Calculated properties

| formula | system | theory | remark | magnesium-25 quadrupole coupling constant eQV_zz/h [MHz] | η | integrated spin magnetization in the atom's Voronoi volume [electrons] | s-orbital spin population in the atom's PAW sphere [electrons] | spin-up minus spin-down p occupation in the atom's PAW sphere [electrons] | integrated d spin density inside the atomic PAW sphere [electrons] |
|---|---|---|---|---|---|---|---|---|---|
| B1 MgO | Ga_{Mg}, charge 0, spin 1/2, about Oh symmetry, nucleus: Mg with 6 O at 2.06 to 2.11 Å, 4.24 Å from the atom with the most spin, mean of 6 alike | HSE06 | this charge is never the stable one | -2.12 | 0.00 | 0.009 | 0.003 | 0.002 | 0.001 |